Crystal  Symmetry  Functional  Result
La3Au2In3  P-62m  r2SCAN meta-GGA  CIELAB lightness 80; CIE 1976 a* coordinate 0.00; CIELAB b* 10; C* value in CIELAB color space 10
TaTe2Br6  P-1  r2SCAN+rVV10  incompressibility 14 GPa
La4CoCu3  P4/mmm  r2SCAN meta-GGA  nearest-neighbour La–Co distance 3.10 Å; nearest-neighbour La–Cu distance 3.15 Å
K3AgMn2Br8  P-3m1  r2SCAN+U+rVV10  ab-plane effective electron mass 0.44 m_0; effective mass of electrons along the crystallographic c axis 0.56 m_0